Calculated properties

homogeneous gas-phase protolytic reaction between VOCl3 and HCOOH producing VO(HCOO)Cl2 and HCl / PW6B95-D3(BJ)//ωB97X-D3(BJ) (remark: the same calculation in ωB97M-V missed its lab check on transition metals' reaction enthalpies) / ΔrH(298 K) 24.3 kJ/mol
homogeneous gas-phase protolytic reaction between AlH(CH3)2 and PH3 producing Al(CH3)2(PH2) and H2 / PBE0-D3(BJ)//ωB97X-D3(BJ) / ΔrH(298 K) -42.5 kJ/mol
abstraction reaction Cu(iPr-amd) + NH2 -> Cu(CH3CH(CH2)NC(CH3)NCH(CH3)CH3) + NH3 (gas phase), iPr-amd: N,N'-diisopropylacetamidinate / PBE0-D3(BJ)//ωB97X-D3(BJ) (remark: the same calculation in ωB97M-V missed its lab check on transition metals' reaction enthalpies) / ΔrH(298 K) -59.7 kJ/mol
homogeneous gas-phase protolytic reaction between BCl3 and CH3SH producing BCl2SCH3 and HCl / PW6B95-D3(BJ)//ωB97X-D3(BJ) / ΔrH(298 K) -5.6 kJ/mol
gas-phase ligand-exchange reaction MoH(O)2F + SiH4 → MoH2(O)2 + SiH3F / CCSD(T)//ωB97X-D3(BJ) (remark: not checked against measurements) / ΔrH(298 K) 22.9 kJ/mol
gas-phase ligand-exchange reaction HfH(CH3O)3 + SiH4 → HfH2(CH3O)2 + SiH3OCH3 / r2SCAN-D4//ωB97X-D3(BJ) (remark: not checked against measurements) / ΔrH(298 K) 105.5 kJ/mol
homogeneous gas-phase protolytic reaction between In(CH3O)Cl2 and CH3OH producing In(CH3O)2Cl and HCl / ωB97M-V//ωB97X-D3(BJ) / ΔrH(298 K) 84.8 kJ/mol / reaction free energy ΔG at 100 °C and 1 bar 91.3 kJ/mol / reaction free energy ΔG at 200 °C and 1 bar 93.5 kJ/mol / reaction free energy ΔG at 300 °C and 1 bar 95.7 kJ/mol / reaction free energy ΔG at 400 °C and 1 bar 97.8 kJ/mol
gas-phase reaction Hf(MeCp)2(CH3)2 + cyclo[OSiH2OSiH2OSiH2] → Hf(OSiH2OSiH2OSiH2(cyclo[C(CH3)CHCHCHCH]))(MeCp)(CH3)2, second reactant: a molecular model of a siloxane ring of three Si; surface modeled: silica / r2SCAN-D4//ωB97X-D3(BJ) (remark: not checked against measurements) / ΔrH(298 K) 52.5 kJ/mol
insertion reaction MoI4 + SiH2 → Mo(SiH2I)I3 in the gas phase / PBE0-D3(BJ)//ωB97X-D3(BJ) (remark: the same calculation in ωB97M-V missed its lab check on transition metals' reaction enthalpies; the bond is only partly broken in the product) / ΔrH(298 K) -226.1 kJ/mol
gas-phase protolysis Ir(EtCp)(CO)2 + CH3OH → Ir(CH3O)(CO)2 + EtCpH, EtCpH: 1-ethylcyclopentadiene / r2SCAN-D4//ωB97X-D3(BJ) (remark: the same calculation in ωB97M-V missed its lab check on transition metals' reaction enthalpies) / ΔrH(298 K) 135.6 kJ/mol
gas-phase protolysis SiCl(CH3)3 + CH3C(O)OH → SiCl(CH3)2(OC(CH3)(O)) + CH4 / r2SCAN-D4//ωB97X-D3(BJ) / ΔrH(298 K) -101.1 kJ/mol
homogeneous gas-phase protolytic reaction between Sn(NH2)3Cl and NH3 producing Sn(NH2)4 and HCl / PW6B95-D3(BJ)//ωB97X-D3(BJ) / ΔrH(298 K) 98.0 kJ/mol
homogeneous gas-phase protolytic reaction between SiF3OH and H2O producing SiF2(OH)2 and HF / CCSD(T)//ωB97X-D3(BJ) / ΔrH(298 K) 34.5 kJ/mol
the gas-phase silylation Cu(dmap)2 + SiHCl3 → Cu(SiCl3)(dmap) + Hdmap, Hdmap: 1-dimethylamino-2-propanol, dmap: 1-dimethylamino-2-propoxide / PBE0-D3(BJ)//ωB97X-D3(BJ) (remark: not checked against measurements) / ΔrH(298 K) 63.4 kJ/mol
the gas-phase oxidative addition RhCl3 + GeH4 → RhH(GeH3)Cl3 / PW6B95-D3(BJ)//ωB97X-D3(BJ) (remark: the same calculation in ωB97M-V missed its lab check on transition metals' reaction enthalpies; a ground state's spin is unsure; a species has a lower, rearranged form) / ΔrH(298 K) -83.9 kJ/mol
gas-phase oxidative addition Rh(C2H4)Cp + H2S → RhH(C2H4)Cp(SH) / PBE0-D3(BJ)//ωB97X-D3(BJ) (remark: the same calculation in ωB97M-V missed its lab check on transition metals' reaction enthalpies) / ΔrH(298 K) -122.6 kJ/mol
gas-phase oxidative addition Rh(MeCp) + PH3 → RhH(MeCp)(PH2) / PBE0-D3(BJ)//ωB97X-D3(BJ) (remark: the same calculation in ωB97M-V missed its lab check on transition metals' reaction enthalpies) / ΔrH(298 K) -194.3 kJ/mol
addition reaction OsO4 + GeH4 → OsO2(GeH3O)(OH) in the gas phase / CCSD(T)//ωB97X-D3(BJ) (remark: not checked against measurements) / ΔrH(298 K) -127.9 kJ/mol
the gas-phase abstraction VOCl3 + SiCl3 → VOCl2 + SiCl4 / r2SCAN-D4//ωB97X-D3(BJ) (remark: the same calculation in ωB97M-V missed its lab check on transition metals' reaction enthalpies) / ΔrH(298 K) -90.6 kJ/mol
the gas-phase abstraction TaH3Cp2 + CH3 → TaH2Cp2 + CH4 / PW6B95-D3(BJ)//ωB97X-D3(BJ) (remark: the same calculation in ωB97M-V missed its lab check on transition metals' reaction enthalpies; strong spin-orbit coupling is left out) / ΔrH(298 K) -176.1 kJ/mol
the gas-phase protolysis SiH2I2 + H2O2 → SiH2IOOH + HI / ωB97M-V//ωB97X-D3(BJ) / ΔrH(298 K) -15.2 kJ/mol / reaction free energy ΔG at 100 °C and 1 bar -12.0 kJ/mol / reaction free energy ΔG at 200 °C and 1 bar -11.4 kJ/mol / reaction free energy ΔG at 300 °C and 1 bar -10.9 kJ/mol / reaction free energy ΔG at 400 °C and 1 bar -10.5 kJ/mol
gas-phase Ni(dmap)2 + CH3 ⟶ Ni(CH3N(CH3)CHCH(CH3)O)(dmap) + CH4, dmap: 1-dimethylamino-2-propoxide / PBE0-D3(BJ)//ωB97X-D3(BJ) (ωB97X-V for some structures) (remark: the same calculation in ωB97M-V missed its lab check on transition metals' reaction enthalpies; spin-contaminated) / ΔrH(298 K) -67.7 kJ/mol
homogeneous gas-phase protolytic reaction between GeCl4 and CH3C(O)OH producing GeCl3OC(CH3)(O) and HCl / PBE0-D3(BJ)//ωB97X-D3(BJ) / ΔrH(298 K) 34.7 kJ/mol
the gas-phase protolysis Rh(CH2CHCHCH2)Cp + CH3C(O)OH → Rh(CH2CHCHCH2)(CH3C(O)O) + CpH / PW6B95-D3(BJ)//ωB97X-D3(BJ) (remark: the same calculation in ωB97M-V missed its lab check on transition metals' reaction enthalpies) / ΔrH(298 K) 99.0 kJ/mol
gas-phase ligand-exchange reaction TaH3I2 + AlH3 → TaH4I + AlH2I / PW6B95-D3(BJ)//ωB97X-D3(BJ) (remark: not checked against measurements) / ΔrH(298 K) 43.4 kJ/mol
gas-phase ligand-exchange reaction WO(CH3)3Cl + Al(CH3)3 → WO(CH3)4 + Al(CH3)2Cl / PBE0-D3(BJ)//ωB97X-D3(BJ) (remark: not checked against measurements) / ΔrH(298 K) -2.9 kJ/mol
homogeneous gas-phase protolytic reaction between YCl3 and CH3OH producing Y(CH3O)Cl2 and HCl / PBE0-D3(BJ)//ωB97X-D3(BJ) (remark: the same calculation in ωB97M-V missed its lab check on transition metals' reaction enthalpies) / ΔrH(298 K) 32.5 kJ/mol
the gas-phase ligand exchange ScCp2Cl + AlH3 → ScHCpCl + AlH2Cp / r2SCAN-D4//ωB97X-D3(BJ) (remark: not checked against measurements) / ΔrH(298 K) 132.3 kJ/mol
gas-phase abstraction Sc(Me-amd)Cp2 + OH → Sc(CH3NC(CH3)NCH2)Cp2 + H2O, Me-amd: N,N'-dimethylacetamidinate / r2SCAN-D4//ωB97X-D3(BJ) (remark: the same calculation in ωB97M-V missed its lab check on transition metals' reaction enthalpies) / ΔrH(298 K) -142.4 kJ/mol
homogeneous gas-phase protolytic reaction between W(NH2)3Cl2 and NH3 producing W(NH2)4Cl and HCl / ωB97M-V//ωB97X-D3(BJ) (remark: this method missed its lab check on transition metals' reaction enthalpies; strong spin-orbit coupling is left out) / ΔrH(298 K) 50.2 kJ/mol / reaction free energy ΔG at 100 °C and 1 bar 50.2 kJ/mol / reaction free energy ΔG at 200 °C and 1 bar 49.7 kJ/mol / reaction free energy ΔG at 300 °C and 1 bar 49.0 kJ/mol / reaction free energy ΔG at 400 °C and 1 bar 48.0 kJ/mol
the gas-phase protolysis Nb(NH2)2Cl3 + NH3 → Nb(NH2)3Cl2 + HCl / CCSD(T)//ωB97X-D3(BJ) (remark: the same calculation in ωB97M-V missed its lab check on transition metals' reaction enthalpies) / ΔrH(298 K) 55.8 kJ/mol
insertion reaction MoCl5 + GeH2 → Mo(GeH2Cl)Cl4 in the gas phase / ωB97M-V//ωB97X-D3(BJ) (remark: this method missed its lab check on transition metals' reaction enthalpies; the bond is only partly broken in the product) / ΔrH(298 K) -219.9 kJ/mol / reaction free energy ΔG at 100 °C and 1 bar -157.9 kJ/mol / reaction free energy ΔG at 200 °C and 1 bar -141.1 kJ/mol / reaction free energy ΔG at 300 °C and 1 bar -124.4 kJ/mol / reaction free energy ΔG at 400 °C and 1 bar -107.8 kJ/mol